First-principles data

formula	space group	case	method	remark	result
Cu3VTe3S(02-21) surface	R3m, No. 160	V termination above TeS, from the bulk band edges	r2SCAN	-	EA 3.60 eV
NdEr3S6	P21/m, No. 11	N(S) defect, Wyckoff position 2e (0.39, 0.25, 0.56), at the chemical potential limit most favorable to the defect	r2SCAN with HSE06 band edges	further charges may be stable	defect formation energy of the +1 charge state for EF at the valence band edge 2.89 eV; defect formation energy of the 0 charge state for EF at the valence band edge 2.14 eV; defect formation energy of the -1 charge state for EF at the valence band edge 2.35 eV